DFT results

Crystal	Space group	Theory	Refractive-index anisotropy Δn at 589 nm (when below the direct energy gap)	Refractive index n at 589 nm (below the direct band gap)
double perovskite Sr2AlTaO6	Fm-3m	r²SCAN with independent particles and HSE06's gap, at 589 nm	0.000	2.01
InY3Se6	Cmc2_1, #36	r²SCAN with independent particles and HSE06's gap, at 589 nm	0.121	2.86
Pb(C3H2O2N3)Br·H2O	Pna2_1, #33	r²SCAN with independent particles and HSE06's gap, at 589 nm	0.115	1.84
InO(OH)	Pmn21	r²SCAN with independent particles and HSE06's gap, at 589 nm	0.010	1.91
BeZnTe2	P-4m2, #115	r²SCAN+rVV10 with independent particles and HSE06's gap, at 589 nm	0.017	2.88
WHg2O4	C2/c, #15	r²SCAN with independent particles and HSE06's gap, at 589 nm	0.538	2.47
VY3O6	Ibca, #73	r²SCAN with independent particles and HSE06's gap, at 589 nm	0.012	1.94
BeCs2O2	P2_1/c, #14	r²SCAN+rVV10 with independent particles and HSE06's gap, at 589 nm	0.057	1.79
cubic V2HfO7	Pa-3, #205	r²SCAN+U with independent particles and r²SCAN+U's gap, at 589 nm	0.000	2.19
α-Bi2O5Se	-	r²SCAN with independent particles and HSE06's gap, at 589 nm	0.077	2.18
AlMg2AgTe4	I-42m, #121	r²SCAN+rVV10 with independent particles and HSE06's gap, at 589 nm	0.047	2.67
CaTiB2O6	R-3, #148	r²SCAN with independent particles and HSE06's gap, at 589 nm	0.115	1.93
InZn3CuS5	P1, #1	r²SCAN+rVV10 with independent particles and HSE06's gap, at 589 nm	0.037	2.58
wolframite-type ScTaO4	P2/c	r²SCAN with independent particles and HSE06's gap, at 589 nm	0.087	2.13
TiSrO3	Amm2, #38	r²SCAN with independent particles and HSE06's gap, at 589 nm	0.020	2.29
hexagonal GaYO3	P6_3cm, #185	r²SCAN with independent particles and HSE06's gap, at 589 nm	0.008	1.94
LiSi2N3	Cmc21	r²SCAN with independent particles and G0W0's gap, at 589 nm	0.025	1.93
ordered Al2CSe0.5S0.5	P3m1, #156	r²SCAN with independent particles and HSE06's gap, at 589 nm	0.096	2.52
β-Ga2O3	C2/m, #12	r²SCAN with independent particles and HSE06's gap, at 589 nm	0.022	1.89
Sr3Y2Ge3O12	Ia-3d	r²SCAN with independent particles and HSE06's gap, at 589 nm	0.000	1.80
GaAlN2	P3m1	r²SCAN+rVV10 with independent particles and HSE06's gap, at 589 nm	0.038	2.15
La2Ba2Se5	Cmce, #64	r²SCAN with independent particles and HSE06's gap, at 589 nm	0.104	2.75
orthorhombic GaLaO3	-	r²SCAN with independent particles and HSE06's gap, at 589 nm	0.027	2.09
Zn2SnO4	R-3	r²SCAN with independent particles and HSE06's gap, at 589 nm	0.023	1.94
InYO3	P6_3cm, #185	r²SCAN+rVV10 with independent particles and HSE06's gap, at 589 nm	0.016	1.99
Sr3GeO5	I4cm, #108	r²SCAN with independent particles and HSE06's gap, at 589 nm	0.018	1.83
AgBiW2O8	C2/m	r²SCAN with independent particles and HSE06's gap, at 589 nm	0.124	2.29
K2Cu3Ge5O14	P-1	r²SCAN+U with independent particles and r²SCAN+U's gap, at 589 nm	0.193	1.93
SnZrO4	P2/c, #13	r²SCAN with independent particles and HSE06's gap, at 589 nm	0.063	2.04
LaOSe	Cmce, #64	r²SCAN with independent particles and HSE06's gap, at 589 nm	0.672	2.80
stibioclaudetite (SbAsO3)	-	r²SCAN with independent particles and HSE06's gap, at 589 nm	0.088	2.14
Zn2SiO4	R-3	r²SCAN with independent particles and HSE06's gap, at 589 nm	0.020	1.69